DFT results

InGaO3 (R-3, rhombohedral), point defect O_i, optimal growth conditions for forming the defect | r²SCAN with HSE06 band edges | defect formation energy ΔH_D,q (q = +3, E_F = E_V): 0.93 eV
ordered Mg0.5Cd0.5O (R3m, rhombohedral), point defect Cl_O, Wyck. 3a, frac. coords. 0 0 0.37, most defect-favoring growth limit | r²SCAN with HSE06 band edges (remark: further charges may be stable) | defect formation energy ΔH_D,q (q = +1, E_F = E_V): -1.22 eV | defect formation energy ΔH_D,q (q = 0, E_F = E_V): 0.90 eV
AgAlO2 (P63/mmc), Si on Al's site, in equilibrium with the phases into which the crystal would decompose | r²SCAN with HSE06 band edges (remark: further charges may be stable) | defect formation energy ΔH_D,q (q = +1, E_F = E_V): -0.28 eV
BaZrO3 (I4/mcm, tetragonal), point defect Ba_Zr, optimal growth conditions for forming the defect | r²SCAN with HSE06 band edges | defect formation energy ΔH_D,q (q = +1, E_F = E_V): 4.47 eV | defect formation energy ΔH_D,q (q = 0, E_F = E_V): 4.35 eV | defect formation energy ΔH_D,q (q = -2, E_F = E_V): 7.25 eV
NaVO2F2 (P21), F on O's site, site 2a at 0.41 0.51 0.86, in the growth that favours it most | r²SCAN with HSE06 band edges (remark: further charges may be stable; Its formation energy is below zero at every Fermi level, so either the crystal takes up this defect in bulk, or a competing phase that would limit it isn't listed) | defect formation energy ΔH_D,q (q = 0, E_F = E_V): -0.38 eV
NdMoO4Br (P-1, triclinic), point defect Nb_Mo, 2i site, fractional coordinates 0.27, 0.59, 0.63, growth regime where this defect forms most readily | r²SCAN with HSE06 band edges (remark: further charges may be stable) | defect formation energy ΔH_D,q (q = 0, E_F = E_V): 1.96 eV | defect formation energy ΔH_D,q (q = -1, E_F = E_V): 3.02 eV
M'-LuTaO4 (P2/c), Mn on Ta's site, in the growth that favours it most | r²SCAN with HSE06 band edges (remark: further charges may be stable) | defect formation energy ΔH_D,q (q = +1, E_F = E_V): 0.66 eV
ordered Ba1.5Sr1.5SbN (P63/mmc, hexagonal), point defect O_N, optimal growth conditions for forming the defect | r²SCAN+rVV10 with HSE06 band edges (remark: further charges may be stable) | defect formation energy ΔH_D,q (q = +1, E_F = E_V): -0.91 eV | defect formation energy ΔH_D,q (q = 0, E_F = E_V): 0.43 eV
Pb6B10O21 (P-1, triclinic), point defect Ge_B, 2i site, fractional coordinates 0.44, 0.57, 0.8, growth regime where this defect forms most readily | r²SCAN with HSE06 band edges | defect formation energy ΔH_D,q (q = +1, E_F = E_V): -1.22 eV
CaAlO(BO3) (Ccc2, orthorhombic), point defect Al_B, optimal growth conditions for forming the defect | r²SCAN with HSE06 band edges | defect formation energy ΔH_D,q (q = +1, E_F = E_V): 0.16 eV
ordered Ba0.5Sr0.5AgTeF (P4mm, tetragonal), point defect I_Te, Wyck. 1a, frac. coords. 0 0 0.81, most defect-favoring growth limit | r²SCAN with HSE06 band edges (remark: further charges may be stable) | defect formation energy ΔH_D,q (q = +1, E_F = E_V): 0.04 eV
BaMgO2 (P4/nmm), La on Ba's site, in the growth that favours it most | r²SCAN with HSE06 band edges (remark: further charges may be stable) | defect formation energy ΔH_D,q (q = +1, E_F = E_V): -3.03 eV | defect formation energy ΔH_D,q (q = 0, E_F = E_V): 1.14 eV